DFT results

gas-phase reaction MoOCl4 + Si(OCH3)(OSiH3)3 → MoO(OSi(OSiH3)3)Cl3 + CH3Cl, second reactant: a molecular model of a methoxy group; surface modeled: silica by ωB97X-D3(BJ) → C–Cl internuclear separation for the new bond in the second-listed product 1.77 Å, C–Cl Mayer bond order in the second product (new bond) 0.97, C Hirshfeld charge (product 2) -0.08 e
gaseous ClCN⁺, doublet, cation of: cyanogen chloride by ωB97X-D3(BJ) → C–Cl interatomic distance 1.557 Å, C–N interatomic distance 1.200 Å, Cl–C–N valence angle 180 deg
gaseous CCl3Br, name: bromotrichloromethane by ωB97X-D3(BJ) → center–ligand internuclear distance R(C–Cl) 1.758 Å, C–Br interatomic distance 1.930 Å, Br–C–Cl valence angle 109 deg, Cl-C-Cl bond angle 110 deg
gaseous CClI2⁺, singlet, cation of: chlorodiiodomethyl radical by ωB97X-D3(BJ) → C–Cl interatomic distance 1.647 Å, center–ligand internuclear distance R(C–I) 2.003 Å, Cl–C–I valence angle 120 deg, I-C-I bond angle 121 deg